Q: What does r2SCAN give for TaCs₂OBr₅ (I4mm)?
A: The volume is 35 Å³ per atom.

Q: What does r2SCAN give for IrFe₄Ti (F4̄3m) ([001] axis strained uniaxially by +1.2%) (remark: doubtful)?
A: The density of states within about 0.2 eV of the Fermi level is 0.854 states/eV per atom, the spin polarisation near the Fermi level is -58.35 %, the largest spin moment on one atom is 2.722 μB, the orbital moment of the most magnetic element is 0.083 μB, the energy relative to the unstrained cell is 1.090 meV/atom and the uniaxial stress, positive in tension is 2.251 GPa.

Task: estimate the r2SCAN result for InLi₂BS₄ (Fmm2).
Answer: volume 18 Å³ per atom

Q: What does SevenNet-0 (machine-learned potential) give for CuCa₂BaSi₂O₈ (P3̄m1) (remark: without LO-TO splitting)?
A: The highest zone-center phonon is 971 cm⁻¹.

Task: estimate the rev-vdW-DF2 result for stannic sulfide (SnS₂) (R3̄m).
Answer: volume 23 Å³ per atom

Task: estimate the r²SCAN+D3(BJ) result for C5H4N2O3Se2 (P-1) (at 2 GPa).
Answer: hole mass (harmonic mean over directions) 1.921 m_e

Q: What does BEEF-vdW give for HfSn2SSe5 (P3m1)?
A: The electron effective mass is 0.41 electron masses.

Q: What does r2SCAN give for palmierite-type strontium orthovanadate (biaxially strained by +2% in the (101̄0) plane) (remark: doubtful)?
A: The electron effective mass is 2.20 electron masses.

Task: estimate the PBEsol result for CdCs₂SbH (P2₁/m).
Answer: onset of strong absorption (10 per μm) 1.651 eV, reflectance at 589 nm 34.15 %, refractive index at 589 nm 3.236, extinction coefficient at 589 nm 1.309, refractive index at 193 nm 1.014 and extinction coefficient at 193 nm 1.221

Task: estimate the r²SCAN+D3(BJ) result for C₄H₁₁NO₂Te (Pmn2₁) (at 3 GPa) (remark: without LO-TO splitting).
Answer: highest zone-center phonon 3397 cm⁻¹

Task: estimate the r2SCAN result for TlPd₇ (Fm3̄m) (at the lattice parameters of Pd₇Al).
Answer: density of states within about 0.2 eV of the Fermi level 1.246 states/eV per atom

Task: estimate the PBEsol result for TlCs₂Br₃ (Immm).
Answer: lowest optical phonon at the zone centre (negative if imaginary) -32.95 cm⁻¹, mean electronic relative permittivity 3.274 and long-wavelength refractive index (mean over directions) 1.810

Task: estimate the HSEsol result for Hf3ZrO2 (C2/m).
Answer: computed band gap 0.0 eV

Q: What does LDA give for L21 GaCo₂V?
A: The density of states within about 0.2 eV of the Fermi level is 0.913 states/eV per atom, the mean Fermi velocity is 1.860 10⁵ m/s, the spin polarisation near the Fermi level is 21.95 % and the largest spin moment on one atom is 0.693 μB.

Task: estimate the r2SCAN result for Ni₂CoNb₂Si₄ (P3m1).
Answer: density of states within about 0.2 eV of the Fermi level 0.530 states/eV per atom

Task: estimate the r2SCAN result for LaAuAg (I4mm).
Answer: computed band gap 0.0 eV

Q: What does HSE06 give for SnCrO₂ (P6₃/mmc) (up-down-up-down spin configuration)?
A: The computed band gap is 0.0 eV.

Q: What does PBEsol give for Ni₂CoSi₄ (R3̄m) (at the lattice parameters of PtNi₂Si₄)?
A: The bulk modulus is 128 GPa.

Q: What does r2SCAN give for Pt3AgCd2 (P4/mmm) (on the lattice of Pt3AgZn2)?
A: The mean distance to the nearest neighbour is 2.717 Å and the mean distance from the Cd site to its 12 nearest neighbours is 2.771 Å.

Task: estimate the rev-vdW-DF2 result for PtTi₂S₆ (P3̄m1).
Answer: elastic constant C33 37.57 GPa, elastic constant C44 18.40 GPa and Poisson's ratio (Hill average) 0.212

In experiments on CdTe (F-43m), the band gap is 1.44 eV (298 K).
Task: estimate the LDA (VWN) result for CdTe (P-3m1).
Answer: computed smallest direct gap 0.708 eV

Q: What does PBEsol give for BaCuAg2In (I4mm) (-3% uniaxial strain along [001])?
A: The volume is 23 Å³ per atom.

Task: estimate the r2SCAN result for Ni₄IrCo₃ (P4/mmm).
Answer: volume 11 Å³ per atom

Task: estimate the r2SCAN result for In₂AlMnSr (P4/mmm) (remark: not the ground state; doubtful).
Answer: formation energy -0.1 eV per atom

Q: What does LC-ωPBE give for Y₃AgAs₂Te₂ (P4̄m2)?
A: The computed band gap is 6.0 eV.

Q: What does PBEsol give for MoNiMn₂O₆ (R3) (remark: doubtful)?
A: The formation energy is -1.6 eV per atom.

Q: What does r²SCAN+D3(BJ) give for C₁₆H₂₄Cl₂N₂O₄ (P1̄) (biaxially strained by -1% in the (001) plane)?
A: The energy relative to the unstrained cell is 0.181 meV/atom and the mean in-plane stress, positive in tension is -0.324 GPa.

Task: estimate the r²SCAN+rVV10 result for ZrIn₂Cl₆ (P3̄1m) (at 3 GPa).
Answer: volume 27 Å³ per atom

Q: What does PBEsol give for Ir₃NbV₂ (P4/mmm)?
A: The lattice constant a is 2.766 Å, the lattice constant c is 11.08 Å, the density is 15.11 g/cm³ and the mean distance to the nearest neighbour is 2.638 Å.

Task: estimate the PBEsol result for ordered MgSn₀.₅Si₀.₅As₂ (I4̄) (biaxially strained by +1% in the (100) plane).
Answer: electron effective mass 0.09 electron masses

Task: estimate the r²SCAN+D3(BJ) result for C2H6Ca (P21/c) (remark: doubtful).
Answer: hole mass (harmonic mean over directions) 1.640 m_e

Task: estimate the r2SCAN result for Al₂Co₂Ir₂ReHf (P4̄m2).
Answer: magnetic moment 0.3 μB per atom